ordered CuCl₀.₅I₀.₅ in P3m1 by SevenNet-0 (machine-learned potential) → shear modulus (Hill average) 10.53 GPa, Young's modulus (Hill average) 29.39 GPa, elastic constant C11 60.49 GPa, elastic constant C12 40.46 GPa, elastic constant C13 36.38 GPa, elastic constant C33 79.94 GPa
ZrVC₂ in R3̄m, lattice fixed to that of ZrTaC₂ by MS2 → density of states within about 0.2 eV of the Fermi level 0.484 states/eV per atom, mean Fermi velocity 3.836 10⁵ m/s
ordered Mg₀.₂Zn₀.₈O in C2/m, (001)-plane biaxial strain: -1% by r2SCAN+D4 (remark: doubtful) → hole mass (harmonic mean over directions) 0.882 m_e
AgCu₁₁Al₄ in P4̄m2, +1.5% biaxial (001) strain at constant perpendicular cell length by GGA-PBE → density of states within about 0.4 eV of the Fermi level 0.312 states/eV per atom, mean in-plane stress, positive in tension 3.780 GPa
ordered In₀.₅Al₀.₅Sb in P3m1, (0001)-plane biaxial strain: +0.5% by PET-OMAD-S+D3(BJ) (machine-learned potential) → lowest optical phonon at the zone centre (negative if imaginary) 35.32 cm⁻¹
rhombohedral LaAlO3 in R-3c, +1% biaxial strain in the (11-20) plane by mBJ (remark: doubtful) → mean electron mass 3.38 m_e
Ba₂MnInF₉ in P2₁ by r²SCAN → largest spin moment on one atom 4.600 μB
YAu3 in Pm-3m by GGA-PBEsol → volume 19.5 Å³/atom
La₃FeAl₂O₉ in P4/mmm, (001)-plane biaxial strain: -1.2% by GGA-PBEsol → strain normal to the (001) plane 0.882 %
CrFeCoCd in F4̄3m by GGA-PBEsol (remark: doubtful) → density of states within about 0.2 eV of the Fermi level 1.149 states/eV per atom, spin polarisation near the Fermi level 38.11 %
GeSi9 in R3m, -2.25% biaxial strain in the (0001) plane by Tersoff (force field) → energy relative to the unstrained cell 13.93 meV/atom, mean in-plane stress, positive in tension -5.004 GPa
rock-salt YbSe in Fm-3m by GGA-PBE (remark: doubtful) → density 8.131 g/cm³, mean distance to the nearest neighbour 2.952 Å, lattice constant a 5.905 Å, mean distance from the Se site to its 6 nearest neighbours 2.952 Å; vs measured: a = 5.934 Å
AuInCr4Se8 in F-43m by MACE-MPA-0 (machine-learned potential) → lowest optical phonon at the zone centre (negative if imaginary) 47.56 cm⁻¹
Mg₂AlTaO₆ in P4/mmm by revTPSS → theoretical band gap 1.76 eV
MgNb3 in Pm-3n, -1% biaxial strain in the (001) plane by GGA-PBEsol → volume 17.8 Å³/atom
In₂GaFeTe₆ in P6̄m2 by MACE-MPA-0 (machine-learned potential) → energy of formation -0.11 eV/atom